IrAlO4 (Cmmm) | AM05 (remark: doubtful: it includes the strain energy of another functional's geometry) | energy relative to the I41md order: 51.72 meV/atom
Zr4NO (P-421m) | MACE-MPA-0 (machine-learned potential) | energy relative to the I41md order: -9.754 meV/atom